When AlH(CH3)2* dissociation to AlH(CH3)* + CH3* on Ni-precovered NiAl(110) (Al/Ni termination, 22.4 Ni adatoms nm⁻²) (0.94 nm² cell) is calculated with harmonic transition-state theory on RPBE//rev-vdW-DF2 (remark: an adsorbed state may be short-lived; the surface itself rearranges; the program warned about an electronic state; the layer rearranges into a lower form than its reference), the log10 of the backward rate constant in site⁻¹ s⁻¹ at 300 °C and unit coverages is 4.4. We ran harmonic transition-state theory on optB88-vdW//rev-vdW-DF2 on the reaction Si3H8* → SiH3SiH2* + SiH3* on Si-terminated IrSi(011) (axes b < a < c) precovered with 5.1 F per nm² (1.57 nm² cell) (remark: the same calculation in rev-vdW-DF2 missed its lab check on clean surfaces' barriers; a bond is so stretched that an adsorbate may be little more than its pieces; the surface itself rearranges; only an estimate, as no saddle converged; further bonds break past the saddle) and found that its log10 of the backward rate constant in site⁻¹ s⁻¹ at 300 °C and unit coverages is -10.7. We ran harmonic transition-state theory on rev-vdW-DF2 on Ru(c-CH2CHCHCHCHCH)(CO)3* → Ru(CO)3* + c-CH2CHCHCHCHCH* on Ru(0001) (remark: this method missed its lab check on barriers; a ligand is bound by another atom than usual; the saddle is mainly another motion than the bond's breaking) and found that its log10 of the backward rate constant in site⁻¹ s⁻¹ at 300 °C and unit coverages is 3.4. When H loss from SiH2Cl2* to give SiHCl2* and H* on the Si-terminated (111) facet of NiSi2 already carrying 8.7 Cl adatoms per nm² (1.15 nm² cell) is calculated with harmonic transition-state theory on r2SCAN+rVV10//rev-vdW-DF2 (remark: the same calculation in rev-vdW-DF2 missed its lab check on clean surfaces' barriers; the surface itself rearranges; an adsorbed state may be short-lived), the log10 of the backward rate constant in site⁻¹ s⁻¹ at 300 °C and unit coverages is 4.6. We ran harmonic transition-state theory on rev-vdW-DF2 on Si3H8* + F* → SiH3SiH2SiH2* + HF* on the Si-terminated (021) surface of ZrSi2, indexed with axes c < a < b (remark: this method missed its lab check on barriers; the path may rise further; a lower path, on which other bonds change too, may exist; only an estimate, as no saddle converged) and found that its log10 of the backward rate constant in site⁻¹ s⁻¹ at 300 °C and unit coverages is 6.9. When the decomposition of MoBr2* to MoBr* + Br* over silicon-terminated tetragonal MoSi2(112) with preadsorbed oxygen (12.1 atoms/nm²) (1.24 nm² cell) is calculated with harmonic transition-state theory on RPBE//rev-vdW-DF2 (remark: the surface itself rearranges; the layer rearranges into a higher form than its reference, and a lower one may exist; the layer has a lower arrangement that the search missed; the saddle has no imaginary mode on a rigid slab; may include a further rebuilding of the surface), the log10 of the backward rate constant in site⁻¹ s⁻¹ at 300 °C and unit coverages is -2.2. We ran harmonic transition-state theory on RPBE//rev-vdW-DF2 on cyclo[C(CH2CH3)(SiI2)CHCHCHCH]* decomposition to adsorbed ethylcyclopentadienyl and SiI2* over Co/Si-terminated CoSi2(110) (remark: an adsorbate has partly split) and found that its log10 of the backward rate constant in site⁻¹ s⁻¹ at 300 °C and unit coverages is 6.5. When the reaction Co(tmeda)(C2H5)Cl* → Co(tmeda)Cl* + C2H5* on Co(0001) (tmeda: tetramethylethylenediamine) is calculated with harmonic transition-state theory on r2SCAN+rVV10//rev-vdW-DF2 (remark: the same calculation in rev-vdW-DF2 missed its lab check on barriers; a pose with a barely broken bond is lower; the path may rise further; the barrier may be far too high, as the path may not begin at the reactant's lowest pose; only an estimate, as no saddle converged), the log10 of the backward rate constant in site⁻¹ s⁻¹ at 300 °C and unit coverages is -7.5. We ran harmonic transition-state theory on RPBE//rev-vdW-DF2 on Ir(acac)3* → Ir(CH3C(O)CHC(CH2)O)(acac)2* + H* on Ir(100) (acac: acetylacetonate) and found that its log10 of the backward rate constant in site⁻¹ s⁻¹ at 300 °C and unit coverages is 5.8 and its log10 of the reactive uptake coefficient per gas-surface collision at T = 300 °C is -18.5. When the reaction Ni(tmeda)(C2H5)Cl* → Ni(tmeda)(C2H4)Cl* + H* on Al-terminated Ni2Al3(10-11) (tmeda: tetramethylethylenediamine) is calculated with harmonic transition-state theory on r2SCAN+rVV10//rev-vdW-DF2 (remark: the same calculation in rev-vdW-DF2 missed its lab check on barriers; further bonds break past the saddle), the log10 of the backward rate constant in site⁻¹ s⁻¹ at 300 °C and unit coverages is 2.1. We ran harmonic transition-state theory on rev-vdW-DF2 on the reaction Ru(PF3)3* → Ru(PF3)2* + PF3* on Al/Ru-terminated RuAl(110) (remark: this method missed its lab check on barriers; a pose with a barely broken bond is lower) and found that its log10 of the backward rate constant in site⁻¹ s⁻¹ at 300 °C and unit coverages is 5.6.